Computed values

compound  system  functional  remark  result
37.9In2O3·48.3ZnO·13.8WO3 glass  -  r2SCAN with HSE06's shift  a learned potential made the glass  calculated band gap energy by the Tauc method 2.550 eV; refractive index n at λ = 633 nm 2.121
Zr33.33O66.67 glass (at.%)  Zn_i, mean over sites  HSE06  this method failed its lab check; a learned potential made the glass  E(1+/2+) - E_VBM 4.25 eV; E_CBM - E(1+/2+) 0.96 eV; E(0/1+) - E_VBM 3.60 eV; E_CBM - E(0/1+) 1.61 eV; E(0/2+) - E_VBM 3.92 eV; E_CBM - E(0/2+) 1.29 eV